Simulation summary

4H-carborundum, La_C, 4H, C(h) site, q = +3, La off-site after relaxation by r²SCAN -> on-site force constant of La along the softest direction 8.9 eV/Å², La self-force constant in the principal direction of intermediate stiffness 22.1 eV/Å², largest eigenvalue of the on-site force-constant matrix of La 30.7 eV/Å²